Simulation summary

[r2SCAN on HSE06 geometries] low quartz (SiO₂), complex formed by substitutional N on the O site and substitutional Mg on the Si site, charge -1, spin 1, about C1 symmetry, nucleus: O with 2 Si at 1.60 to 1.61 Å, 2.7 Å from the atom with the most spin: ¹⁷O nuclear quadrupole coupling e²Qq/h = -4.97 MHz, Voronoi atomic spin population ρ = 0.025 electrons